{"formula": "Hf₇Y₆P₁₄(112̄3) surface", "sg": "R3̄, rhombohedral", "xc": "DFT (r2SCAN)", "E_vac − E_F [eV]": 4.04}
{"formula": "FeB-type LaSi(210) surface", "xc": "r2SCAN+rVV10", "γ_surf [J/m2]": 1.05}
{"formula": "ThLaB₄C₂(101̄7) surface", "sg": "R3̄m, rhombohedral", "xc": "DFT (PBEsol)", "γ_surf [J/m2]": 1.68}
{"formula": "ScBiS₃(112̄0) surface", "sg": "R3c, rhombohedral", "xc": "DFT (r2SCAN)", "γ_surf [J/m2]": 0.61}